DFT results

Calculations on a (101)-oriented ScV2Ga4 surface in #139 (outermost layer 2 Ga, subsurface V) with r2SCAN meta-GGA yield an average surface stress (fxx + fyy)/2 (positive in tension) of 1.5 N/m.
With HSE06 hybrid DFT, we obtain for V_P in ordered MgSiAs1.5P0.5 in #5 a (3+/+) defect level above the top of the valence band of 0.16 eV, a (3+/+) defect level below the bottom of the conduction band of 1.67 eV, a (+/0) defect level above the top of the valence band of 0.85 eV, a (+/0) defect level below the bottom of the conduction band of 0.99 eV, a (0/-) defect level above the top of the valence band of 1.10 eV and a (0/-) defect level below the bottom of the conduction band of 0.74 eV.
Calculations on the C_Si–Ni_i complex in Si with HSE06 hybrid DFT yield an Eb (EF at the VBM, isolated defects minus complex) of 0.12 eV, an Eb (EF at midgap, isolated defects minus complex) of 0.12 eV, an Eb (EF at the CBM, isolated defects minus complex) of 0.12 eV and an Eb (neutral defects, isolated defects minus complex) of 0.12 eV.
With HSE06 hybrid DFT, we obtain for a (10-1)-oriented Ca5SnTe6 surface in #12 (outermost layer Ca5SnTe6, subsurface Ca5SnTe6, from the bulk band edges) a VBM depth below vacuum of 4.8 eV.